DFT results

Q: What does r²SCAN give for trigonal Ca2PdAu6 (P-3m1, no. 164)?
A: The mean Bader charge (Ca) is 1.47 e, the mean Bader charge (Pd) is -0.34 e and the mean Bader charge (Au) is -0.43 e.

Task: estimate the r²SCAN+U result for monoclinic K4AgPu3O12 (C2/m, no. 12).
Answer: mean Bader charge (K) 0.87 e, mean Bader charge (Ag) 0.81 e, mean Bader charge (Pu) 2.70 e and mean Bader charge (O) -1.03 e

Q: What does r²SCAN give for orthorhombic Cs4Mg3F10 (Cmce, no. 64)?
A: The mean Bader charge (Cs) is 0.92 e, the mean Bader charge (Mg) is 1.78 e and the mean Bader charge (F) is -0.90 e.

Task: estimate the r²SCAN+U result for AgMnO2 (Cmcm).
Answer: mean Bader charge (Ag) 0.54 e, mean Bader charge (Mn) 1.82 e and mean Bader charge (O) -1.18 e

Task: estimate the r²SCAN+rVV10 result for monoclinic K6Br5F (C2/m, no. 12).
Answer: mean Bader charge (K) 0.84 e, mean Bader charge (Br) -0.83 e and mean Bader charge (F) -0.89 e

Task: estimate the r²SCAN+U result for orthorhombic Nd3MoO7 (P2_12_12_1, no. 19).
Answer: mean Bader charge (Nd) 2.21 e, mean Bader charge (Mo) 2.65 e and mean Bader charge (O) -1.33 e

Q: What does r²SCAN give for triclinic Ag2PO4 (P-1, no. 2)?
A: The mean Bader charge (Ag) is 0.89 e, the mean Bader charge (P) is 3.85 e and the mean Bader charge (O) is -1.41 e.

Q: What does r²SCAN give for La3AgIn3Ge2 (P-62m)?
A: The mean Bader charge (La) is 1.38 e, the mean Bader charge (Ag) is -0.77 e, the mean Bader charge (In) is -0.24 e and the mean Bader charge (Ge) is -1.33 e.

Q: What does r²SCAN give for orthorhombic LaFeGa2 (Cmmm, no. 65)?
A: The mean Bader charge (La) is 1.47 e, the mean Bader charge (Fe) is -0.20 e and the mean Bader charge (Ga) is -0.64 e.

Task: estimate the r²SCAN+rVV10 result for monoclinic RbNaBeI4 (P2_1/m, no. 11).
Answer: mean Bader charge (Rb) 0.84 e, mean Bader charge (Na) 0.88 e, mean Bader charge (Be) 1.62 e and mean Bader charge (I) -0.84 e

Task: estimate the r²SCAN result for hexagonal Mg3FeAl9Si5 (P-62m, no. 189).
Answer: mean Bader charge (Mg) 1.60 e, mean Bader charge (Fe) -5.39 e, mean Bader charge (Al) 1.56 e and mean Bader charge (Si) -2.70 e

Q: What does r²SCAN+rVV10 give for orthorhombic OsNF3 (Cmcm, no. 63)?
A: The mean Bader charge (Os) is 2.53 e, the mean Bader charge (N) is -0.71 e and the mean Bader charge (F) is -0.61 e.

Task: estimate the r²SCAN result for tetragonal Ba2Mg4Ge3Si (P-4m2, no. 115).
Answer: mean Bader charge (Ba) 1.20 e, mean Bader charge (Mg) 1.49 e, mean Bader charge (Ge) -2.26 e and mean Bader charge (Si) -1.60 e

Task: estimate the r²SCAN result for beta-HfB2O5.
Answer: mean Bader charge (Hf) 2.78 e, mean Bader charge (B) 2.44 e and mean Bader charge (O) -1.53 e

Task: estimate the r²SCAN result for Mg3Ni2Ga9 (Immm).
Answer: mean Bader charge (Mg) 1.60 e, mean Bader charge (Ni) -0.56 e and mean Bader charge (Ga) -0.41 e

Q: What does r²SCAN give for Y3Rh2Ag (P4/mmm)?
A: The mean Bader charge (Y) is 1.60 e, the mean Bader charge (Rh) is -1.77 e and the mean Bader charge (Ag) is -1.26 e.